Calculated properties

Compound	Space group	Case	Theory	Calculated band gap [eV]
AuHS	Aem2, orthorhombic	2D sheet, 2-layer stack	HSE12	3.18